According to transition-state theory on RPBE with r2SCAN+rVV10's prefactor, a single Sb adatom at an A step (with a square microfacet) of Ag(111) (remark: the same calculation in r2SCAN+rVV10 missed its lab check on barriers; the prefactor is assumed, and may be tenfold off; only a scale, as the barrier is under 3 kT) has a rate per path of descending the step by exchange (25 °C) of 2.7e+11 s⁻¹, a rate per path of descending the step by exchange (100 °C) of 3.9e+11 s⁻¹, a rate per path of descending the step by exchange (250 °C) of 6.1e+11 s⁻¹ and a rate per path of descending the step by exchange (400 °C) of 7.8e+11 s⁻¹.

At the transition-state theory on PBEsol level, a single Ag adatom at an A step (with a square microfacet) of Pd(111) (remark: the same calculation in r2SCAN+rVV10 missed its lab check on barriers; the prefactor is assumed, and may be tenfold off) shows a rate per path of descending the step by exchange (25 °C) of 3.6 s⁻¹, a rate per path of descending the step by exchange (100 °C) of 780 s⁻¹, a rate per path of descending the step by exchange (250 °C) of 350000 s⁻¹ and a rate per path of descending the step by exchange (400 °C) of 1e+07 s⁻¹.

At the transition-state theory on PBEsol with r2SCAN+rVV10's prefactor level, a lone Mg adatom at a square-microfaceted A step on Au(111) (remark: the same calculation in r2SCAN+rVV10 missed its lab check on barriers; the adatom is metastable, as it's lower once it enters or rearranges the surface; the prefactor is assumed, and may be tenfold off; only a scale, as the barrier is under 3 kT) shows a rate per path of descending the step by exchange (250 °C) of 1.1e+11 s⁻¹ and a rate per path of descending the step by exchange (400 °C) of 2.2e+11 s⁻¹.

According to transition-state theory on r2SCAN+rVV10 with PBEsol's prefactor, a single In adatom at an A step (with a square microfacet) of Rh(111) (remark: this method missed its lab check on barriers; the slab's magnetism may be an artefact; the prefactor is assumed, and may be tenfold off) has a rate per path of descending the step by exchange (25 °C) of 0.024 s⁻¹, a rate per path of descending the step by exchange (100 °C) of 14 s⁻¹, a rate per path of descending the step by exchange (250 °C) of 19000 s⁻¹ and a rate per path of descending the step by exchange (400 °C) of 1e+06 s⁻¹.

According to transition-state theory on RPBE, a single Mo adatom at an A step (with a square microfacet) of fcc Co(111) (remark: the same calculation in r2SCAN+rVV10 missed its lab check on barriers; the adatom is metastable, as it's lower once it enters or rearranges the surface; functionals disagree on its spin; the prefactor is assumed, and may be tenfold off) has a rate per path of descending the step by exchange (25 °C) of 5e+09 s⁻¹, a rate per path of descending the step by exchange (100 °C) of 1.8e+10 s⁻¹ and a rate per path of descending the step by exchange (250 °C) of 8.1e+10 s⁻¹.

At the transition-state theory on RPBE with r2SCAN+rVV10's prefactor level, isolated Pd(ads) at step B (triangular microfacet) of Al(111) (remark: the same calculation in r2SCAN+rVV10 missed its lab check on barriers; the adatom is metastable, as it's lower once it enters or rearranges the surface; the prefactor is assumed, and may be tenfold off; only a scale, as the barrier is under 3 kT) shows a rate per path of descending the step by exchange (25 °C) of 1.1e+11 s⁻¹, a rate per path of descending the step by exchange (100 °C) of 1.9e+11 s⁻¹, a rate per path of descending the step by exchange (250 °C) of 3.6e+11 s⁻¹ and a rate per path of descending the step by exchange (400 °C) of 5.2e+11 s⁻¹.

At the transition-state theory on RPBE with r2SCAN+rVV10's prefactor level, a single Ru adatom at a close-packed step of Pt(100) (remark: the same calculation in r2SCAN+rVV10 missed its lab check on barriers; the prefactor is assumed, and may be tenfold off) shows a rate per path of descending the step by exchange (25 °C) of 130000 s⁻¹, a rate per path of descending the step by exchange (100 °C) of 3.9e+06 s⁻¹, a rate per path of descending the step by exchange (250 °C) of 1.9e+08 s⁻¹ and a rate per path of descending the step by exchange (400 °C) of 1.7e+09 s⁻¹.

At the transition-state theory on RPBE with r2SCAN+rVV10's prefactor level, a single Ta adatom at a B step (with a triangular microfacet) of Ir(111) (remark: the same calculation in r2SCAN+rVV10 missed its lab check on barriers; the prefactor is assumed, and may be tenfold off) shows a rate per path of descending the step by exchange (25 °C) of 160000 s⁻¹, a rate per path of descending the step by exchange (100 °C) of 4.5e+06 s⁻¹, a rate per path of descending the step by exchange (250 °C) of 2e+08 s⁻¹ and a rate per path of descending the step by exchange (400 °C) of 1.6e+09 s⁻¹.